Simulation summary

Crystal	Space group	System	Functional	Remark	Computed band gap [eV]	lab value
Sr2BiI	R-3m	-	DFT-PBEsol	-	0.91	-
RuRhNi2Cu8	I4/mmm	-	PBEsol+DMFT	-	0.00	-
SnGe2SSe2	P3m1	-	SOGGA11	-	0.00	-
ordered In0.4Al0.6As0.2Sb0.8	R3m	-	DFT-r2SCAN	-	0.28	-
Pb2Zn4SSe5	P3m1	-	B3PW91	-	1.46	-
MnAl6	Cmcm	-0.8% [010] uniaxial strain	DFT-HSE06	-	0.00	unstrained MnAl6 (Cmcm): band gap 0 eV (metallic, no gap)
C6H14S5	C2	under 3 GPa pressure	rVV10	-	3.24	-
ordered Mg0.5Zn0.5Se	P-6m2	+3% [0001] uniaxial strain	DFT (LDA)	-	0.00	-
LaScAg2Cd2Sb4	P3m1	-	SCAN	doubtful: the gap is so narrow that the bands may be crossed or inverted	0.09	-
BaMnOsO6	P312	spins parallel	DFT-PBEsol	-	0.00	-
Sr2PdLiAs2	P-6m2	+1% [010] uniaxial strain	DFT-PBEsol	-	0.00	-
H4NiO2Br2	C2/m	-	PBEsol+DMFT	-	4.54	-